- Nb3O12Ta2 (space group Pbcn): DFT-r2SCAN ⟨q_Bader⟩(Ta) 3.03 e, ⟨q_Bader⟩(Nb) 2.73 e, ⟨q_Bader⟩(O) -1.19 e
- Zr2Pt2Zn (space group P4/mbm): DFT-r2SCAN ⟨q_Bader⟩(Zr) 1.77 e, ⟨q_Bader⟩(Pt) -1.73 e, ⟨q_Bader⟩(Zn) -0.07 e
- RbAgCoCl4 (space group P21/m): r2SCAN+U+rVV10 ⟨q_Bader⟩(Rb) 0.88 e, ⟨q_Bader⟩(Ag) 0.61 e, ⟨q_Bader⟩(Co) 1.19 e, ⟨q_Bader⟩(Cl) -0.67 e
- Mg2Rh3Y3Zn (space group Amm2): DFT-r2SCAN ⟨q_Bader⟩(Y) 1.60 e, ⟨q_Bader⟩(Mg) 1.41 e, ⟨q_Bader⟩(Rh) -2.45 e, ⟨q_Bader⟩(Zn) -0.26 e
- Sc3Y (space group Pmmn): DFT-r2SCAN ⟨q_Bader⟩(Y) 0.59 e, ⟨q_Bader⟩(Sc) -0.11 e
- Cu2NbPd9 (space group P4/mmm): DFT-r2SCAN ⟨q_Bader⟩(Nb) 1.56 e, ⟨q_Bader⟩(Pd) -0.24 e, ⟨q_Bader⟩(Cu) 0.29 e
- GeNi2Sr2 (space group C2/c): DFT-r2SCAN ⟨q_Bader⟩(Sr) 1.25 e, ⟨q_Bader⟩(Ni) -0.83 e, ⟨q_Bader⟩(Ge) -0.85 e
- FeGe3Ir4La2 (space group P-4m2): DFT-r2SCAN ⟨q_Bader⟩(La) 1.62 e, ⟨q_Bader⟩(Fe) 0.53 e, ⟨q_Bader⟩(Ir) -1.12 e, ⟨q_Bader⟩(Ge) 0.24 e
- AuB4Pd12 (space group Im-3): DFT-r2SCAN ⟨q_Bader⟩(Pd) -0.08 e, ⟨q_Bader⟩(Au) -0.13 e, ⟨q_Bader⟩(B) 0.28 e
- C10H8BrN (space group P21/c): r2SCAN+rVV10 ⟨q_Bader⟩(C) 0.02 e, ⟨q_Bader⟩(H) 0.15 e, ⟨q_Bader⟩(N) -1.26 e, ⟨q_Bader⟩(Br) -0.12 e
- Ir4Sc3Y (space group P4/mmm): DFT-r2SCAN ⟨q_Bader⟩(Y) 1.66 e, ⟨q_Bader⟩(Sc) 1.64 e, ⟨q_Bader⟩(Ir) -1.64 e
- RuO2F (space group Pnna): DFT-r2SCAN ⟨q_Bader⟩(Ru) 2.15 e, ⟨q_Bader⟩(O) -0.75 e, ⟨q_Bader⟩(F) -0.66 e
- CaCrFMgO4 (space group C2/c): r2SCAN+U ⟨q_Bader⟩(Ca) 1.66 e, ⟨q_Bader⟩(Mg) 1.78 e, ⟨q_Bader⟩(Cr) 2.11 e, ⟨q_Bader⟩(O) -1.16 e, ⟨q_Bader⟩(F) -0.89 e
- AgPd3Pt (space group C2/m): DFT-r2SCAN ⟨q_Bader⟩(Pd) 0.00 e, ⟨q_Bader⟩(Pt) -0.16 e, ⟨q_Bader⟩(Ag) 0.15 e
- Al3Ga6Zn2 (space group R-3m): DFT-r2SCAN ⟨q_Bader⟩(Zn) 0.09 e, ⟨q_Bader⟩(Ga) -0.39 e, ⟨q_Bader⟩(Al) 0.71 e
- Al5Ga5Zn2 (space group C2/m): DFT-r2SCAN ⟨q_Bader⟩(Zn) -0.62 e, ⟨q_Bader⟩(Ga) -0.52 e, ⟨q_Bader⟩(Al) 0.77 e
- CaGa4Ir2Ru (space group R-3m): DFT-r2SCAN ⟨q_Bader⟩(Ca) 1.42 e, ⟨q_Bader⟩(Ru) -0.47 e, ⟨q_Bader⟩(Ir) -1.32 e, ⟨q_Bader⟩(Ga) 0.42 e
- Ca12SrZn6 (space group Im-3): DFT-r2SCAN ⟨q_Bader⟩(Sr) -2.90 e, ⟨q_Bader⟩(Ca) 1.13 e, ⟨q_Bader⟩(Zn) -1.78 e
- Ba2CoO6Ta (space group I4/mmm): r2SCAN+U ⟨q_Bader⟩(Ba) 1.59 e, ⟨q_Bader⟩(Co) 1.75 e, ⟨q_Bader⟩(Ta) 2.94 e, ⟨q_Bader⟩(O) -1.31 e
- CaCuP (space group P63/mmc): DFT-r2SCAN ⟨q_Bader⟩(Ca) 1.43 e, ⟨q_Bader⟩(Cu) -0.08 e, ⟨q_Bader⟩(P) -1.35 e
- CeH6IrNa (space group F-43m): DFT-r2SCAN ⟨q_Bader⟩(Na) 0.85 e, ⟨q_Bader⟩(Ce) 1.75 e, ⟨q_Bader⟩(Ir) -0.16 e, ⟨q_Bader⟩(H) -0.41 e
- potassium chlorite (KClO2) (space group Cmcm): DFT-r2SCAN ⟨q_Bader⟩(K) 0.88 e, ⟨q_Bader⟩(Cl) 0.94 e, ⟨q_Bader⟩(O) -0.91 e
- La6Rh3Pd (space group P21/m): DFT-r2SCAN ⟨q_Bader⟩(La) 1.19 e, ⟨q_Bader⟩(Rh) -1.83 e, ⟨q_Bader⟩(Pd) -1.62 e
- YRh2Zn3 (space group Cmcm): DFT-r2SCAN ⟨q_Bader⟩(Y) 1.71 e, ⟨q_Bader⟩(Rh) -0.98 e, ⟨q_Bader⟩(Zn) 0.08 e